Simulation summary

[PBE0@PBE] tetragonal Zr₃GeO₈ (space group I-42m, No. 121), neutral Ge-on-Zr antisite (8-fold site), supercell size: 24 atoms: calculated largest E_g near the Fermi energy = 3.923 eV, calculated E_LUMO − E_HOMO = 3.923 eV
[DFT (r2SCAN)] rhombohedral ordered Si₀.₅Ge₀.₃₇₅Sn₀.₁₂₅ (space group R3m, No. 160), substitutional Ga on the Sn site, site fraction 1/4: calculated largest E_g near the Fermi energy = 0.307 eV, calculated E_LUMO − E_HOMO = 0.000 eV
[DFT-PBEsol] rhombohedral ZnSiN₂ (space group R3m, No. 160): calculated largest E_g near the Fermi energy = 0.600 eV, calculated E_LUMO − E_HOMO = 0.600 eV
[PBE0] triclinic KIO₃, substitutional Si on the I site (site 4 of 4), 25% Si substitution (remark: doubtful: the moment doesn't fit the electron count, so bands are partly filled on this k-mesh): calculated largest E_g near the Fermi energy = 4.066 eV, calculated E_LUMO − E_HOMO = 0.000 eV, total spin moment per cell = 0.750 μ_B, maximum site-projected spin moment = 0.221 μ_B; vs measured: undoped KIO3 (P1): optical gap 4.02 eV (single crystal, 298 K, optical absorption edge)